formula & space group & case & functional & peak n-type ZT at 900 K with the lattice thermal conductivity scaled from 300 K \\
\hline
BaGa$_4$O$_7$ & #15 & - & derived from AMSET without the carriers' screening of phonons (r2SCAN's bands fitted to HSE06's, with spin-orbit coupling), and from the phonons' Boltzmann equation (r2SCAN) & 0.101 \\
Y4Zr3O12 & P-1 & - & derived from AMSET without the carriers' screening of phonons (r2SCAN's bands fitted to HSE06's, with spin-orbit coupling), and from the phonons' Boltzmann equation (r2SCAN) & 0.0498 \\
YSb3Te6 & P21/m & - & derived from AMSET without the carriers' screening of phonons (r2SCAN's bands fitted to HSE06's, with spin-orbit coupling), and from the phonons' Boltzmann equation (r2SCAN+rVV10) & 1.024 \\
CdAlSbS & #160 & - & derived from AMSET without the carriers' screening of phonons (r2SCAN's bands fitted to HSE06's, with spin-orbit coupling), and from the phonons' Boltzmann equation (r2SCAN+rVV10) & 0.219 \\
La$_3$BiO$_7$ & #63 & - & derived from AMSET without the carriers' screening of phonons (r2SCAN's bands fitted to HSE06's, with spin-orbit coupling), and from the phonons' Boltzmann equation (r2SCAN) & 0.11 \\
AuScS$_2$ & #166 & - & derived from AMSET without the carriers' screening of phonons (r2SCAN's bands fitted to HSE06's, with spin-orbit coupling), and from the phonons' Boltzmann equation (r2SCAN) & 0.631 \\
Cu2Al2SeS3 & C2 & - & derived from AMSET without the carriers' screening of phonons (r2SCAN's bands fitted to HSE06's, with spin-orbit coupling), and from the phonons' Boltzmann equation (r2SCAN) & 0.512 \\
ordered Mg$_{0.25}$Zn$_{0.75}$S & #215 & - & derived from AMSET without the carriers' screening of phonons (r2SCAN's bands fitted to HSE06's, with spin-orbit coupling), and from the phonons' Boltzmann equation (r2SCAN+rVV10) & 0.061 \\
ordered MgSe$_{0.2}$S$_{0.8}$ & #166 & temperature: 900, bands: hse06, carriers: electrons, doping: 19 & derived from AMSET without the carriers' screening of phonons (r2SCAN's bands fitted to HSE06's, with spin-orbit coupling), and from the phonons' Boltzmann equation (r2SCAN) & 0.299 \\
RbMg$_4$P$_3$ & #166 & - & derived from AMSET without the carriers' screening of phonons (r2SCAN's bands fitted to HSE06's, with spin-orbit coupling), and from the phonons' Boltzmann equation (r2SCAN+rVV10) & 0.72 \\
ordered Mg$_{0.8}$Zn$_{0.2}$Se & #4 & temperature: 300 & derived from AMSET without the carriers' screening of phonons (r2SCAN's bands fitted to HSE06's, with spin-orbit coupling), and from the phonons' Boltzmann equation (r2SCAN) & 0.095 \\
BiGaO3 & Pcca & - & derived from AMSET without the carriers' screening of phonons (r2SCAN's bands fitted to HSE06's, with spin-orbit coupling), and from the phonons' Boltzmann equation (r2SCAN) & 0.142 \\
monoclinic yttrium oxytungstate & - & - & derived from AMSET without the carriers' screening of phonons (r2SCAN's bands fitted to HSE06's, with spin-orbit coupling), and from the phonons' Boltzmann equation (r2SCAN) & 0.0342 \\
calcium metavanadate & #60 & - & derived from AMSET without the carriers' screening of phonons (r2SCAN's bands fitted to HSE06's, with spin-orbit coupling), and from the phonons' Boltzmann equation (r2SCAN) & 0.0869 \\
ordered Mg$_{0.5}$Zn$_{0.5}$S & #33 & temperature: 300 & derived from AMSET without the carriers' screening of phonons (r2SCAN's bands fitted to HSE06's, with spin-orbit coupling), and from the phonons' Boltzmann equation (r2SCAN) & 0.080 \\
zinc antimonite & #135 & - & derived from AMSET without the carriers' screening of phonons (r2SCAN's bands fitted to HSE06's, with spin-orbit coupling), and from the phonons' Boltzmann equation (r2SCAN) & 0.41 \\
ZnIn$_2$GeN$_4$ & #31 & temperature: 300 & derived from AMSET without the carriers' screening of phonons (r2SCAN's bands fitted to HSE06's, with spin-orbit coupling), and from the phonons' Boltzmann equation (r2SCAN) & 0.0424 \\
Zn5Te4S & Imm2 & - & derived from AMSET without the carriers' screening of phonons (r2SCAN's bands fitted to HSE06's, with spin-orbit coupling), and from the phonons' Boltzmann equation (r2SCAN) & 0.169 \\
In$_2$Ga$_4$O$_9$ & #12 & temperature: 900, bands: hse06, carriers: electrons, doping: 19 & derived from AMSET without the carriers' screening of phonons (r2SCAN's bands fitted to HSE06's, with spin-orbit coupling), and from the phonons' Boltzmann equation (r2SCAN) & 0.0558 \\
CsBe4P3 & P4/mmm & - & derived from AMSET without the carriers' screening of phonons (r2SCAN's bands fitted to HSE06's, with spin-orbit coupling), and from the phonons' Boltzmann equation (r2SCAN+rVV10) & 0.329 \\
thorium orthogermanate & #141 & - & derived from AMSET without the carriers' screening of phonons (r2SCAN's bands fitted to HSE06's, with spin-orbit coupling), and from the phonons' Boltzmann equation (r2SCAN) & 0.0463 \\
Mg$_2$HgZn$_2$Se$_5$ & #119 & - & derived from AMSET without the carriers' screening of phonons (r2SCAN's bands fitted to HSE06's, with spin-orbit coupling), and from the phonons' Boltzmann equation (r2SCAN+rVV10) & 0.319 \\
AlThSbO$_6$ & #149 & - & derived from AMSET without the carriers' screening of phonons (r2SCAN's bands fitted to HSE06's, with spin-orbit coupling), and from the phonons' Boltzmann equation (r2SCAN) & 0.0345 \\
ordered Mg$_{0.75}$Cd$_{0.25}$Te & #215 & - & derived from AMSET without the carriers' screening of phonons (r2SCAN's bands fitted to HSE06's, with spin-orbit coupling), and from the phonons' Boltzmann equation (r2SCAN+rVV10) & 0.219 \\